We ran r2SCAN on Ar at a vacancy trap on the Si sublattice of trimolybdenum silicide (Pm-3n) (Ar next to 12 Mo) (remark: not checked against measurements; the small cell strains the interstitial, raising its energy) and found that its vacancy trapping energy of interstitial argon neglecting zero-point energy (positive when trapping is favorable) is 6.74 eV and its E_bind(Ar_i–vacancy) incl. ZPE (attraction positive) is 6.79 eV.